First-principles data

Formula & Space group & Theory & ΔH$_f$ [eV per atom] \\
\hline
intermetallic TiCoPdZn & P4mm & r2SCAN meta-GGA & -0.44 \\